shorted capacitor with tetragonal (P42/nmc) Hf0.5Zr0.5O2(100) meeting the terminal Si plane of CoSi2(001) at both interfaces, 8 cation planes thick, ordered alloy, clamped to the polar phase's lattice, pseudocubic indices, fourfold axis in the plane along the polar phase's long axis, fluorite-type CoSi2 strained to fit the film, abrupt single-domain model / r2SCAN+rVV10 (remark: not checked against measurements) / lower principal strain of the electrode to fit the film (positive if tensile): -5.1 % / higher principal strain of the electrode to fit the film (positive if tensile): -1.2 %
tetragonal P4mm BaTiO3(001) ferroelectric capacitor with Pt(001) electrodes under short-circuit boundary conditions, 17 cation planes thick, ending in TiO2, fcc Pt strained to fit the film, abrupt single-domain model / r2SCAN+rVV10 (remark: not checked against measurements) / lower principal strain of the electrode to fit the film (positive if tensile): 0.8 % / higher principal strain of the electrode to fit the film (positive if tensile): 0.8 %
a shorted capacitor of wurtzite AlN (0001) between SrO-ended SrRuO3(001) electrodes, 8 cation planes thick, cubic perovskite SrRuO3 strained to fit the film, abrupt single-domain model / r2SCAN+rVV10 (remark: not checked against measurements) / lower principal strain of the electrode to fit the film (positive if tensile): -3.1 % / higher principal strain of the electrode to fit the film (positive if tensile): 0.7 %
short-circuited TaC(111)/Al0.75Sc0.25N(0001)/TaC(111) capacitor with a wurtzite film and C-terminated electrodes, 8 cation planes in the film, cation-ordered with zigzag chains of the minority species, lattice mismatch taken up by straining the rock-salt TaC, sharp-interface monodomain model / r2SCAN+rVV10 (remark: not checked against measurements) / lower principal strain of the electrode to fit the film (positive if tensile): 1.9 % / higher principal strain of the electrode to fit the film (positive if tensile): 2.5 %
a shorted capacitor of tetragonal (P4mm) BaTiO3 (001) between Ag(001) electrodes, 17 cation planes thick, ending in TiO2, fcc Ag strained to fit the film, abrupt single-domain model / r2SCAN+rVV10 (remark: not checked against measurements) / lower principal strain of the electrode to fit the film (positive if tensile): -2.9 % / higher principal strain of the electrode to fit the film (positive if tensile): -2.9 %
wurtzite GaN(0001) sandwiched between short-circuited W-terminated WN(0001) electrodes, 8 cation planes thick, NiAs-type WN strained to fit the film, single domain / r2SCAN+rVV10 (remark: not checked against measurements) / lower principal strain of the electrode to fit the film (positive if tensile): -2.5 % / higher principal strain of the electrode to fit the film (positive if tensile): -2.5 %
a shorted capacitor of tetragonal (P4mm) PbTiO3 (001) between Cr(001) electrodes, 17 cation planes thick, ending in PbO, bcc Cr strained to fit the film, abrupt single-domain model / r2SCAN+rVV10 (remark: not checked against measurements) / lower principal strain of the electrode to fit the film (positive if tensile): -2.8 % / higher principal strain of the electrode to fit the film (positive if tensile): -2.8 %
W(110)/m-Hf0.5Zr0.5O2(001) (P21/c)/W(110) capacitor under short-circuit boundary conditions, 8 cation planes thick, ordered alloy, clamped to the polar phase's lattice, twofold axis a along the polar phase's long axis, bcc W strained to fit the film, abrupt single-domain model / r2SCAN+rVV10 (remark: not checked against measurements) / lower principal strain of the electrode to fit the film (positive if tensile): 0.3 % / higher principal strain of the electrode to fit the film (positive if tensile): 2.1 %
MFM capacitor at 0 V (ferroelectric: Pca21 Hf0.5Zr0.5O2 (111), both electrodes: N-terminated VN (111)), thickness: 6 cation planes, alloy: ordered, electrodes: VN (B1) strained to the film, model: abrupt single-domain, P reference: cubic fluorite / r2SCAN+rVV10 (remark: not checked against measurements) / lower principal strain of the electrode to fit the film (positive if tensile): -6.9 % / higher principal strain of the electrode to fit the film (positive if tensile): -4.4 %
short-circuited SrIrO3/PbTiO3/SrIrO3 (001) capacitor with a tetragonal P4mm film and IrO2-terminated electrodes, ferroelectric thickness 17 cation layers, PbO terminal planes, cubic perovskite SrIrO3 contacts strained to match the film, ideally abrupt interfaces, one domain / r2SCAN+rVV10 (remark: not checked against measurements) / lower principal strain of the electrode to fit the film (positive if tensile): -2.1 % / higher principal strain of the electrode to fit the film (positive if tensile): -2.1 %
short-circuited TaN(111)/Zn0.67Mg0.33O(0001)/TaN(111) capacitor with a wurtzite film and N-terminated electrodes, 8 cation planes in the film, cation-ordered with zigzag chains of the minority species, lattice mismatch taken up by straining the rock-salt TaN, sharp-interface monodomain model / r2SCAN+rVV10 (remark: not checked against measurements) / lower principal strain of the electrode to fit the film (positive if tensile): 4.4 % / higher principal strain of the electrode to fit the film (positive if tensile): 4.4 %
short-circuited capacitor of tetragonal P4mm BaTiO3(001) with TiC(001) electrodes, 16 cation planes thick, ending in TiO2 below and BaO above, rock-salt TiC strained to fit the film, abrupt single-domain model / r2SCAN+rVV10 (remark: not checked against measurements) / lower principal strain of the electrode to fit the film (positive if tensile): -8.2 % / higher principal strain of the electrode to fit the film (positive if tensile): -8.2 %
short-circuited VN(111)/AlN(0001)/VN(111) capacitor with a wurtzite film and N-terminated electrodes, single-domain film of 8 cation layers, sharp interfaces, rocksalt VN electrodes strained to the film lattice / r2SCAN+rVV10 (remark: not checked against measurements) / lower principal strain of the electrode to fit the film (positive if tensile): -5.6 % / higher principal strain of the electrode to fit the film (positive if tensile): -5.6 %
MFM capacitor at 0 V (ferroelectric: Pca21 Hf0.5Zr0.5O2 (001), both electrodes: Ni (001)), 8 cation layers, ordered cation arrangement, fcc nickel pseudomorphic to the film, single ferroelectric domain, abrupt junctions, P relative to centrosymmetric cubic fluorite / r2SCAN+rVV10 (remark: not checked against measurements) / lower principal strain of the electrode to fit the film (positive if tensile): -3.2 % / higher principal strain of the electrode to fit the film (positive if tensile): 0.8 %
w-Zn0.67Mg0.33O(0001) capacitor (Pt(111) electrodes, shorted, V = 0), thickness 8 cation planes, cation-ordered alloy (zigzag chains of the less abundant cation), fcc-Pt strained in plane to the ferroelectric, atomically sharp interfaces, monodomain / r2SCAN+rVV10 (remark: not checked against measurements) / lower principal strain of the electrode to fit the film (positive if tensile): 0.8 % / higher principal strain of the electrode to fit the film (positive if tensile): 0.8 %
short-circuited CoSi2(001)/AlN(0001)/CoSi2(001) capacitor with a wurtzite film and Si-terminated electrodes, 8 cation layers thick, fluorite-structure CoSi2 strained to match the film, single domain with abrupt interfaces / r2SCAN+rVV10 (remark: not checked against measurements) / lower principal strain of the electrode to fit the film (positive if tensile): -2.6 % / higher principal strain of the electrode to fit the film (positive if tensile): 1.2 %